Calculated properties

Q: What does DD-RSH-CAM give for Zr on Zn's site in MgZn3Se4 (P-43m) (an ordered alloy)?
A: The photoluminescence linewidth at 300 K for recombination of a valence-band hole with the defect in charge state +1 is 0.36 eV.

Task: estimate the DD-PBE0 on HSE06 geometries result for a defect pair of aluminum on the silicon site and an oxygen-site vacancy in ZrSiO$_{4}$ (I4$_{1}$/amd) (charge +2, spin 1/2, about C1 symmetry, nucleus: Al with 4 O at 1.69 to 1.85 Å, part of the defect, 2.83 Å from the atom with the most spin) (remark: the isotropic part lacks core polarization).
Answer: ²⁷Al Fermi contact coupling A$_{iso}$ 0.02 MHz and ²⁷Al anisotropic hyperfine constant b (A∥ = a + 2b) 0.77 MHz

Q: What does r2SCAN+rVV10 give for the reaction La-O + H2 → La-H + H-O of one molecule with one La-O bond in amorphous phase of La$_{2}$Si$_{2}$O$_{7}$ (one scissile bond of 2.36 Å chosen for a low-energy transition state and product, 7 O around the attacked La, 3 La around the leaving O at 109° and 110° to the scissile bond) (remark: a learned potential made the glass; other bonds change too; the attacked bond doesn't fully break)?
A: The ΔE$_{ZPE}$ for the reaction (starting from the free gas and the empty glass) is 0.17 eV.

Task: estimate the HSE06 on r2SCAN geometries result for the antimony recoil atom in gallium antimonide GaSb (F$\bar{4}$3m) (struck atom bonded to 4 Ga, 14.3 eV transferred, single event, 144 atoms per cell, 0 K, initial momentum along [-0.2 -1 -0.57], 29° off the direction to a bonded atom, Ga lying 2.3 Å downrange at a lateral offset of 1.3 Å) (remark: not checked against measurements).
Answer: maximum potential energy along the trajectory relative to the perfect crystal 12.26 eV

Task: estimate the HSE06-D3(BJ)//r2SCAN+rVV10 result for the etch step COF2(g) → COF (on 1 As) + F (on 1 In) (COF2 breaking its C-F bond) on bare In0.5Ga0.5As(110) (1.46 nm² cell) (remark: not checked against measurements; the alloy is an ordered stand-in; the path starts from an adduct; the saddle covers only a later part of the step).
Answer: E$_{act}$ (adsorbed reactants → TS) 0.16 eV, transition-state energy minus the sum of the isolated reactant energies -0.20 eV and effective activation energy E$_{a}$,eff (greatest rise from any state to any later state) 0.16 eV

Task: estimate the LC-ωPBE-D3(BJ)/SMD//B3LYP-D4 with no outer waters result for the aqueous conversion of [B(H2PO4)2(OH)(H2O)] (tetrahedral, singlet, ligand bound by 2 phosphoryl O, protonated at phosphoryl O ×4) to [B(H2PO4)2(OH)] (trigonal planar, singlet, ligand bound by 2 phosphoryl O, protonated at phosphoryl O ×4) (balanced by liquid water; ligand, in any protonation state: phosphate) (remark: not checked against measurements).
Answer: standard Gibbs energy change (ΔG°, 25 °C) 9.2 kJ mol⁻¹

Q: What does a mean-field microkinetic model on rev-vdW-DF2 (worse than guessing on published processes) give for thermal ALD of iridium films on Ir(211) from [Ir(acac)3] with consecutive O$_{3}$ and H$_{2}$ exposures (doses: 10 Pa for 2 s then 100 Pa for 10 s then 100 Pa for 10 s, with 5 s purges, acac: acetylacetonate) (remark: this model missed its lab check; every site acts as a step edge in the model; the model has no sink for the precursor's carbon, so any that stays limits growth; the precursor may go on decomposing, so the real window may end far lower; the film may be impure)?
A: The minimum ALD-window substrate temperature (50–400 °C scanned) is 175 °C.

Task: estimate the r2SCAN+rVV10 result for the etch step (*Si)2(*SiH)SiH + HCl(g) → (*Si)(*SiH)SiHCl + *SiH (HCl breaking the Si-Si back bond; doped with P; P in place of a subsurface Si, two bonds from the site) on Si(100)-(2×1), with one H on each dimer atom (1.18 nm² cell) (remark: a state is metallic, and so sensitive to the k-mesh).
Answer: ΔZPE_ads (before reaction) 0.03 eV

Task: estimate the r2SCAN on HSE06 geometries result for rhenium on the titanium site in rutile TiO$_{2}$ (P4$_{2}$/mnm) (charge 0, spin 3/2, about D2h symmetry, nucleus: O with 2 Ti at 1.95 Å and 1 Re at 2.00 Å, 2.0 Å from the atom with the most spin, mean of 2 alike) (remark: in a test radical the isotropic part was over 25% off the all-electron value).
Answer: ¹⁷O isotropic hyperfine coupling constant -1.01 MHz and A$_{dip}$(¹⁷O) (A∥ = A$_{iso}$ + 2A_dip) 1.03 MHz

Task: estimate the r2SCAN+rVV10 result for the etch step H(g) → H (on its neighbour Ge), with the surface's Ge-Ge parted (the first reaction of H• near the Si-Ge back bond of (*Ge)(*Si)SiH2; once the site has reacted with 1 H2) on Si$_{0.5}$Ge$_{0.5}$(100)-(2×1) with one H per dimer atom (near the site: one Ge atom starts bonded to Si at 2.39, Ge at 2.43, Ge at 2.44, Ge at 2.45 Å, 1.22 nm² cell) (remark: one random arrangement of the alloy).
Answer: bond distance of the new Ge–H bond in the final state 1.56 Å

Task: estimate the DD-r2SCAN result for a defect pair of scandium on the hafnium site and scandium on the hafnium site in ferroelectric orthorhombic HfO$_{2}$ (ground-state configuration in each charge state) (remark: not checked against measurements).
Answer: lowest principal value of the force dipole tensor at defect charge q = 0 (positive when it dilates the crystal) -1.9 eV, second-largest principal component of the elastic dipole tensor for charge state 0 (positive if the defect expands the lattice) 7.1 eV and highest principal component of the elastic dipole tensor, P$_{max}$ (charge state 0, positive for expansion of the host) 11.1 eV

Task: estimate the r2SCAN result for an O atom (bonded to 2 In, 1 Ga and 1 Zn; 3.61 Å from the defect) at interstitial H (charge +1; as a hydroxyl; nearest metals In at 2.6 Å, Zn at 2.7 Å, In at 2.7 Å, Ga at 2.7 Å and In at 3.0 Å) in amorphous indium gallium zinc oxide with an atomic ratio of In:Ga:Zn = 2:1:2 (remark: such values missed their lab check; a learned potential made the glass).
Answer: ¹⁷O NMR quadrupolar coupling parameter C_Q -3.29 MHz and asymmetry parameter of the nuclear quadrupole interaction 0.59

Task: estimate the DD-r2SCAN result for barium on the zirconium site in m-ZrO$_{2}$ (net spin moment: 1 μB for charge -1, 0 μB for charge -2) (remark: one charge is never the lowest (negative U); the host also self-traps holes; such barriers missed their lab check, and real ones can be far lower).
Answer: Marcus barrier for valence-band hole capture by the -2 charge state 0.03 eV

Task: estimate the HSE06 result for chlorine at an interstitial site in rock-salt PbSe (Fm$\bar{3}$m) (μ$_{i}$ = μ$_{i}$(pure element) for every species) (remark: a lower state may be missing; not checked against measurements).
Answer: formation energy ΔE$_{f}$ with the Fermi level at the center of the bandgap 1.08 eV, energetically most favorable charge state, Fermi level halfway between VBM and CBM -1 e and defect formation energy ΔH$_{D}$,q (q = -1, E$_{F}$ = E$_{V}$) 1.44 eV

Q: What does HSE06 ΔSCF on r2SCAN geometries give for a defect pair of chlorine on the oxygen site and zinc on the aluminum site in alpha-Al$_{2}$O$_{3}$ (charge 0, atom: Zn with 5 O at 1.86 to 2.41 Å and 1 Cl at 2.35 Å, part of the defect) (remark: such values missed their lab check, which had only other elements)?
A: The Zn 2p core-level binding energy shift relative to substitutional Zn on the Al site in charge state -1 is 0.86 eV.

Q: What does rev-vdW-DF2 give for subsurface interstitial P under the Si-terminated IrSi(011) surface (axes b < a < c, 1.3 P atoms/nm², most stable site 2.15 to 4.3 Å deep) (remark: a whole plane shifted sideways, so it may depend on the slab's size)?
A: The P vib. freq. (fixed host, min. of 3 modes) is 345 cm-1, the frequency ν of the second stiffest of the three localized P modes with the host held fixed is 375 cm-1 and the highest of the three P normal-mode frequencies in a rigid host is 464 cm-1.

Task: estimate the PW6B95-D3(BJ)//ωB97X-D3(BJ) result for the gas-phase formation of Sn(HCOO)(CH$_{3}$)$_{3}$ and CH$_{4}$ from Sn(CH$_{3}$)$_{4}$ and HCOOH by protonolysis.
Answer: enthalpy of reaction at 298 K -98.4 kJ mol⁻¹

Q: What does r2SCAN give for C at an interstitial site near the interface between (1$\bar{1}$00)-oriented 4H-SiC and its SiO$_{2}$ overlayer (amorphous SiO$_{2}$ side of interface 2, depth 5.1 Å, bound to 1 O and 1 Si in the +2 charge state, 1 O and 2 Si in the -2 state) (remark: one site in one model; includes a wider rearrangement of the stack; its depth differs with its charge; the same calculation in HSE06 missed its lab check)?
A: The effective correlation energy U_eff at charge state 0 is 2.31 eV.

Task: estimate the LAK on r2SCAN geometries result for an O atom (bonded to 2 Ga and 1 Zn; 2.15 Å from the defect) at interstitial H (charge +1; as a hydroxyl; nearest metals Ga at 2.4 Å, In at 2.6 Å, Ga at 2.7 Å, Zn at 2.9 Å and Ga at 3.2 Å) in amorphous indium gallium zinc oxide with an atomic ratio of In:Ga:Zn = 1:3:2 (remark: such values missed their lab check; a learned potential made the glass).
Answer: ¹⁷O NMR quadrupolar coupling parameter C_Q 5.16 MHz

Q: What does HSE06 on r2SCAN+rVV10 geometries give for GaS multilayer (N = 4) with stacking sequence (AbbA)(BccB)(AbbA)(BaaB) (bottom-up stacking notation, uppercase anions) (remark: not checked against measurements)?
A: The computed E$_{g}$ is 2.56 eV.

Q: What does harmonic transition-state theory on optB88-vdW//rev-vdW-DF2 give for the reaction HCOOH* → CHOH* + O* on Ru(10-15) precovered with 2.2 tmm per nm² (1.35 nm² cell, tmm: trimethylenemethane) (remark: the same calculation in rev-vdW-DF2 missed its lab check on clean surfaces' barriers; the layer rearranges into a lower form than its reference; the layer has a lower arrangement that the search missed; counts from the reactant's rearranged layer; the search may have missed a lower arrangement of the layer)?
A: The log10 of the reverse rate constant in s⁻¹ at 300 °C, per site at unit coverages is -0.1.

Q: What does PBEsol on HSE06 geometries give for F on O's site next to a vacancy of O in hexagonal La2O3 (P-3m1) (charge -1, spin 1, on the O site with 6 La at a mean 2.73 Å and the O site with 4 La at a mean 2.39 Å, about Cs symmetry, nucleus: F with 6 La at 2.67 to 2.95 Å and 3 O at 2.96 to 3.06 Å, part of the defect, 4.91 Å from the atom with the most spin) (remark: in a test radical the isotropic part was over 25% off the all-electron value)?
A: The ¹⁹F isotropic hfc constant is 16.2 MHz and the axial component b of the fluorine-19 hyperfine interaction (A∥ = a$_{iso}$ + 2b) is 3.16 MHz.

Task: estimate the r2SCAN+rVV10 result for a free-standing (001) film of 6 cation layers cut from polar orthorhombic (Pca21) ZrO2 (polar axis c, 1×2 cell, with 2 × (OH⁻ added on the positive face and H⁺ added on the negative face), doped with 1 Nb for Zr and 1 N for O per 53 Å² cell, dopants in the middle layers) (remark: not checked against measurements).
Answer: average change in bond vectors upon doping, cation layer 1 counted from the polarization-positive face 0.01 Å, average change in bond vectors upon doping, cation layer 2 counted from the polarization-positive face 0.01 Å, average change in bond vectors upon doping, cation layer 3 counted from the polarization-positive face 0.04 Å, average change in bond vectors upon doping, cation layer 4 counted from the polarization-positive face 0.08 Å, average change in bond vectors upon doping, cation layer 5 counted from the polarization-positive face 0.05 Å and average change in bond vectors upon doping, cation layer 6 counted from the polarization-positive face 0.03 Å

Task: estimate the r2SCAN result for amorphous indium hafnium zinc oxide (In:Hf:Zn = 3:1:2 in atomic ratio) with interstitial hydrogen (145-atom cell, configuration 5, Fermi energy at the conduction band edge, ½H$_{2}$ reference) (remark: a learned potential made the glass; not checked against measurements).
Answer: site-minimum formation energy, charge +1 -0.90 eV and formation energy at the most stable site in charge state -1 (hydride only at charge -1) 0.66 eV

Task: estimate the DD-RSH-CAM result for phosphorus on the magnesium site in MgAl$_{2}$O$_{4}$ spinel (Fd$\bar{3}$m) (remark: a further charge may be stable).
Answer: max. stable charge state q 3 e and lowest value of q among the stable charge states -1 e

Q: What does PBEsol ΔSCF on r2SCAN geometries give for an O atom (bonded to 1 Al at 1.84 Å and 2 Hf at 2.07 to 2.19 Å; bonded to the added Al; 2.2 Å into the monoclinic HfO2(010) from the electrode's outer plane) at Al on Ti's site (0.4 Å outside the electrode's outer plane) in a stack of monoclinic HfO2(010) between TiN(001) electrodes (remark: atoms' shifts narrowly missed their lab check; one small model of the interface; the stack has a lower, rebuilt form)?
A: The O 1s core-level shift relative to the same atom in the defect-free structure is 0.36 eV, the O 1s binding-energy shift excluding final-state screening, vs. the same atom with no defect is -0.05 eV and the screening part of the defect-induced O 1s core-level shift (same atom, with vs. without the defect) is 0.41 eV.

Q: What does harmonic transition-state theory on rev-vdW-DF2 give for the reaction H2O* + O* → 2 OH* on Al-terminated D023-ZrAl3(110) (remark: this method missed its lab check on barriers; the barrier may be too low, as DFT didn't follow the whole path)?
A: The base-10 logarithm of the per-site forward rate constant in s⁻¹ at 200 °C and unit coverages is 11.1, the base-10 logarithm of the per-site forward rate constant in s⁻¹ at 300 °C and unit coverages is 11.3, the base-10 logarithm of the per-site forward rate constant in s⁻¹ at 400 °C and unit coverages is 11.3 and the log10 of the reverse rate constant in s⁻¹ at 300 °C, per site at unit coverages is 4.3.

Q: What does B2GP-PLYP-D3(BJ)//ωB97X-D3(BJ) give for gaseous Hf(NMe2)3(NSi2H6) (name: tris(dimethylamido)(disilylamido)hafnium) (remark: not checked against measurements)?
A: The first vertical ionization energy is 7.92 eV and the adiabatic ionization energy (rearranged cation) is 7.11 eV.

Q: What does rev-vdW-DF2 give for solid Cu4Ni2(dmae)4(acac)2(OH)2Cl4 (molecular crystal, space group P21/c, Z = 2 in the primitive cell) (remark: the crystal's electronic state is unsure)?
A: The closest approach of carbon and hydrogen atoms in different molecules is 2.67 Å and the min. intermol. H-H dist. is 2.21 Å.

Task: estimate the HSE06 ΔSCF on r2SCAN geometries result for amorphous indium gallium zinc oxide with an atomic ratio of In:Ga:Zn = 1:4:1 (pristine) (remark: such values missed their lab check; a learned potential made the glass).
Answer: shift of the mean binding-energy separation E$_{B}$(O 1s) − E$_{B}$(Ga 2p) from its crystalline β-Ga$_{2}$O$_{3}$ value, mean of 8 quenched samples -0.18 eV, change in mean BE(O 1s) − BE(Ga 2p), quenched minus crystalline β-Ga$_{2}$O$_{3}$, lowest of 8 quenched samples -0.27 eV, Δ⟨BE(O 1s) − BE(Ga 2p)⟩ vs crystalline β-Ga$_{2}$O$_{3}$, max over 8 quenched samples -0.12 eV, spread (1 SD) of the change in the mean O 1s − Ga 2p core-level binding energy separation among 8 quenched structures 0.05 eV, ensemble-mean change over 8 quenched samples in the average O 1s minus In 3d binding-energy separation relative to crystalline In$_{2}$O$_{3}$ 0.22 eV and shift of the mean BE(O 1s) − BE(In 3d) versus crystalline In$_{2}$O$_{3}$, minimum over 8 quenched samples 0.11 eV

Q: What does ωB97M-V//r2SCAN+rVV10 give for SiH3(NMe2) adsorbed on AlN(0001), with three F for every four top Al atoms (intact molecule, surface coverage 1.00 nm^-2) (remark: not checked against measurements; the slab has an unscreened polarization field; a bond of the surface opens)?
A: The E$_{slab}$+ads − E$_{slab}$ − E$_{ads}$,free is -2.11 eV.

Task: estimate the r2SCAN+rVV10 result for a parallel-plate capacitor of wurtzite-type Al$_{0.86}$B$_{0.14}$N(0001) with both Mo(111) plates grounded (8 cation planes thick, ordered alloy with zigzag chains of the rarer cation, bcc Mo strained to fit the film, abrupt single-domain model, at the interface that the polarization points toward) (remark: not checked against measurements; the film reconstructed here).
Answer: distance between the film's outermost cation plane and the first electrode plane 2.02 Å, rumpling of the electrode's first atomic plane 0.26 Å, net charge of the nearer electrode half by Bader partitioning, normalised to interface area -2.65 e/nm², avg. Bader charge, outermost film N -2.34 e and maximum N–cation rumpling at the film's termination (positive for N outward) -0.13 Å